DFT results

1. m-phase Hf0.5Zr0.5O2 (P21/c) containing scandium at 9.38% and phosphorus at 9.38% of all cations, fully relaxed, single Hf13Zr13Sc3P3O64 SQS: HSE06 (remark: not checked against measurements) orientationally averaged ε∞ 4.13
2. polar orthorhombic (Pca21) HfO2 with Tm on 6.25% of the cation sites and compensating vacancies on 1.56% of the O sites, stress-free, one quasi-random Hf30Tm2O63 cell: r2SCAN (remark: not checked against measurements) orientationally averaged ε∞ 4.65
3. polar orthorhombic (Pca21) Hf0.5Zr0.5O2 with La on 12.5% of the cation sites and F on 6.25% of the anion sites, stress-free, one quasi-random Hf14Zr14La4O60F4 cell: HSE06 (remark: not checked against measurements) orientationally averaged ε∞ 4.37
4. Hf0.5Zr0.5O2 (polar orthorhombic, Pca2_1) co-doped with Al on 3.12% and Gd on 3.12% of cation sites, with charge-compensating vacancies on 1.56% of the O sublattice, fully relaxed, single Hf15Zr15AlGdO63 SQS: PBEsol (remark: not checked against measurements) orientationally averaged ε∞ 5.21
5. tetragonal (P42/nmc) HfO2 with Al on 3.12% of the cation sites and P on 3.12% of the cation sites, stress-free, one quasi-random Hf30AlPO64 cell: r2SCAN+rVV10 (remark: not checked against measurements; the tetragonal cell is distorted, and is tetragonal only on average) orientationally averaged ε∞ 4.65
6. monoclinic Hf0.5Zr0.5O2 of space group P21/c doped with Y at a 6.25% cation-site fraction and H at a 3.12% anion-site fraction, fully relaxed, single Hf15Zr15Y2O62H2 SQS: HSE06 (remark: not checked against measurements) orientationally averaged ε∞ 4.35
7. polar o-HfO2 co-doped on the cation sublattice with Y (6.25%) and Mo (3.12%), fully relaxed, single Hf29Y2MoO64 SQS: r2SCAN+rVV10 (remark: not checked against measurements) orientationally averaged ε∞ 4.83
8. cation–anion codoped Pca2₁ ZrO2 (La on 6.25% of cation sites, Cl on 3.12% of anion sites), fully relaxed, single Zr30La2O62Cl2 SQS: HSE06 (remark: not checked against measurements) orientationally averaged ε∞ 4.69
9. polar o-HfO2 co-doped on the cation sublattice with Sc (12.5%) and W (6.25%), fully relaxed, single Hf26Sc4W2O64 SQS: r2SCAN (remark: not checked against measurements) orientationally averaged ε∞ 4.84
10. tetragonal (P42/nmc) Hf0.25Zr0.75O2 with Ca on 6.25% of the cation sites and compensating vacancies on 3.12% of the O sites, stress-free, one quasi-random Zr23Hf7Ca2O62 cell: r2SCAN (remark: not checked against measurements; the tetragonal cell is distorted, and is tetragonal only on average) orientationally averaged ε∞ 4.85
11. polar orthorhombic (Pca21) ZrO2 with Ca on 6.25% of the cation sites and Ta on 12.5% of the cation sites, stress-free, one quasi-random Zr26Ta4Ca2O64 cell: r2SCAN+rVV10 (remark: not checked against measurements) orientationally averaged ε∞ 5.05
12. polar Pca2₁ Hf0.5Zr0.5O2 containing Pr on 6.25% of cation sites together with compensating O-site vacancies on 1.56% of O sites, fully relaxed, single Hf15Zr15Pr2O63 SQS: r2SCAN+rVV10 (remark: not checked against measurements) orientationally averaged ε∞ 4.85
13. tetragonal (P42/nmc) HfO2 with La on 6.25% of the cation sites and compensating vacancies on 1.56% of the O sites, clamped to the polar phase's (001) plane at 0% biaxial strain, in its own lowest orientation, one quasi-random Hf30La2O63 cell: r2SCAN+rVV10 (remark: not checked against measurements; the tetragonal cell is distorted, and is tetragonal only on average) orientationally averaged ε∞ 4.71
14. m-phase Hf0.5Zr0.5O2 (P21/c) containing scandium at 6.25% and phosphorus at 6.25% of all cations, fully relaxed, single Hf14Zr14Sc2P2O64 SQS: HSE06 (remark: not checked against measurements) orientationally averaged ε∞ 4.23
15. m-phase Hf0.5Zr0.5O2 (P21/c) containing strontium at 6.25% and tantalum at 12.5% of all cations, fully relaxed, single Hf13Zr13Ta4Sr2O64 SQS: LDA (remark: not checked against measurements) orientationally averaged ε∞ 5.20
16. monoclinic (P21/c) HfO2 with Ho on 6.25% of the cation sites and compensating vacancies on 1.56% of the O sites, stress-free, one quasi-random Hf30Ho2O63 cell: r2SCAN+rVV10 (remark: not checked against measurements) orientationally averaged ε∞ 4.51
17. monoclinic (P21/c) Hf0.25Zr0.75O2 with Al on 12.5% of the cation sites and compensating vacancies on 3.12% of the O sites, stress-free, one quasi-random Zr21Hf7Al4O62 cell: LDA (remark: not checked against measurements) orientationally averaged ε∞ 5.04
18. (La, W)-codoped t-ZrO2 (P42/nmc) with dopants on 12.5% and 6.25% of cation sites, respectively, fully relaxed, single Zr26La4W2O64 SQS: PBEsol (remark: not checked against measurements; the tetragonal cell is distorted, and is tetragonal only on average; the cell is held, and may deform if free) orientationally averaged ε∞ 5.55
19. monoclinic (P21/c) Hf0.5Zr0.5O2 with Al on 6.25% of the cation sites and H on 3.12% of the anion sites, stress-free, one quasi-random Hf15Zr15Al2O62H2 cell: HSE06 (remark: not checked against measurements) orientationally averaged ε∞ 4.34
20. tetragonal (P42/nmc) HfO2 with Y on 12.5% of the cation sites and compensating vacancies on 3.12% of the O sites, clamped to the polar phase's (001) plane at +2% biaxial strain, in its own lowest orientation, one quasi-random Hf28Y4O62 cell: r2SCAN (remark: not checked against measurements; the tetragonal cell is distorted, and is tetragonal only on average) orientationally averaged ε∞ 4.48
21. P21/c Hf0.25Zr0.75O2 with 3.12% of the cations replaced by Ti, fully relaxed, single Zr24Hf7TiO64 SQS: PBEsol (remark: not checked against measurements) orientationally averaged ε∞ 5.29
22. monoclinic (P21/c) Hf0.75Zr0.25O2 with Mg on 6.25% of the cation sites and compensating vacancies on 3.12% of the O sites, stress-free, one quasi-random Hf23Zr7Mg2O62 cell: PBEsol (remark: not checked against measurements) orientationally averaged ε∞ 4.88
23. tetragonal (P42/nmc) HfO2 with Al on 12.5% of the cation sites and Mo on 6.25% of the cation sites, stress-free, one quasi-random Hf26Al4Mo2O64 cell: r2SCAN (remark: not checked against measurements; the tetragonal cell is distorted, and is tetragonal only on average) orientationally averaged ε∞ 4.70
24. Hf0.5Zr0.5O2 (polar orthorhombic, Pca2_1) co-doped with Ga on 3.12% and Sc on 3.12% of cation sites, with charge-compensating vacancies on 1.56% of the O sublattice, fully relaxed, single Hf15Zr15GaScO63 SQS: LDA (remark: not checked against measurements) orientationally averaged ε∞ 5.28
25. strontium-doped tetragonal ZrO2 (P42/nmc), 3.12% of cation sites, with O vacancies on 1.56% (compensating) plus 1.56% (uncompensated) of O sites, fully relaxed, single Zr31SrO62 SQS: r2SCAN (remark: not checked against measurements) orientationally averaged ε∞ 5.19
26. polar o-ZrO2 co-doped on the cation sublattice with Si (3.12%) and Ti (3.12%), fully relaxed, single Zr30SiTiO64 SQS: LDA (remark: not checked against measurements; the polar phase is strongly distorted) orientationally averaged ε∞ 5.48
27. m-phase Hf0.5Zr0.5O2 (P21/c) containing lanthanum at 9.38% and vanadium at 9.38% of all cations, fully relaxed, single Hf13Zr13La3V3O64 SQS: r2SCAN (remark: not checked against measurements) orientationally averaged ε∞ 4.95
28. monoclinic (P21/c) ZrO2 with Y on 6.25% of the cation sites and Mo on 3.12% of the cation sites, stress-free, one quasi-random Zr29Y2MoO64 cell: r2SCAN (remark: not checked against measurements) orientationally averaged ε∞ 4.91
29. polar o-HfO2 co-doped on the cation sublattice with Sc (6.25%) and P (6.25%), fully relaxed, single Hf28Sc2P2O64 SQS: r2SCAN (remark: not checked against measurements) orientationally averaged ε∞ 4.57
30. tetragonal (P42/nmc) ZrO2 with Mg on 3.12% of the cation sites, compensating vacancies on 1.56% of the O sites and uncompensated vacancies on 3.12% of the O sites, stress-free, one quasi-random Zr31MgO61 cell: HSE06 (remark: not checked against measurements) orientationally averaged ε∞ 5.02
31. polar Pca2₁ Hf0.5Zr0.5O2 containing K on 6.25% of cation sites together with compensating O-site vacancies on 4.69% of O sites, fully relaxed, single Hf15Zr15K2O61 SQS: r2SCAN (remark: not checked against measurements; a more distorted form of the stress-free polar phase is lower) orientationally averaged ε∞ 4.70
32. P42/nmc HfO2 with S replacing 3.12% of the anions, supercell of Hf32O62S2, σij = 0 for all components: PBEsol (remark: not checked against measurements; the tetragonal cell is distorted, and is tetragonal only on average) orientationally averaged ε∞ 5.33